Simulation summary

compound & symmetry & system & theory & theoretical band gap [eV] \\
\hline
strontium zirconium trioxide & Amm2 & - & PW91 & 3.4 \\
TaPb2LaO6 & C2/m & +3% biaxial strain in the (001) plane & HSE06@PBE & 2.8 \\